According to HSE06, Sc2NiSn2 in C2/m has a calculated band gap of 0.00 eV.

According to HSE06, Ca2CeZrP4 in P2/m has a calculated band gap of 0.39 eV.

At the HSE06 level, barium iridium oxide (Ba4Ir6O19) in I23 shows a calculated band gap of 0.95 eV.

At the HSE06 level, barium nickel fluoride (BaNi2F6) in P-31m shows a calculated band gap of 6.18 eV.

According to HSE06, CsNaZrS3 in Cmcm has a calculated band gap of 2.72 eV.

At the r2SCAN+rVV10 level, cesium indium plutonium selenide (CsInPuSe3) in P21/m shows a calculated band gap of 0.00 eV.

According to HSE06, Sr3SbI3 in Pm-3m has a calculated band gap of 1.93 eV.

At the r2SCAN level, intermetallic Y2Cu2Ga3 in Cmcm shows a calculated band gap of 0.00 eV.

According to HSE06, CsYP2Se4S3 in C2 has a calculated band gap of 2.50 eV.

At the HSE06 level, Pa2O2SeS2 in R-3m shows a calculated band gap of 1.49 eV.

According to HSE06, Pb2TeO5 in C2/c has a calculated band gap of 3.37 eV.

At the r2SCAN+U level, cesium nickel cobalt fluoride (Cs2Ni3CoF12) in C2/m shows a calculated band gap of 0.00 eV.